DFT results

Calculations on Sc2Co (I4/mmm, tetragonal) with r²SCAN yield a Drude plasma frequency of 3.15 eV, an RMS Fermi velocity of 4.27 ×10⁵ m/s, a ρ0 × λ of 22.4 ×10⁻¹⁶ Ω m² and a current spin polarisation P of 100 %.